{"formula": "monoclinic hafnium oxide", "case": "O-site vacancy paired with La on the Hf site, 3-fold Hf-coordinated O site, mean distance 2.08 Å, total magnetic moment 0 μB for q = +1 and 1 μB for q = 0", "xc": "HSE06", "(+1/0) thermodynamic transition level above the valence band edge [eV]": 3.96, "(+1/0) thermodynamic transition level below the conduction band edge [eV]": 1.76}